Simulation summary

DFT-r2SCAN predicts that rhombohedral Ce2Co15Ni2 (R-3m, #166) has a largest atomic magnetic moment of 1.87 μB, a net magnetization of 1.16 T and an abs((N_↑ − N_↓)/(N_↑ + N_↓)) at EF of 71 %.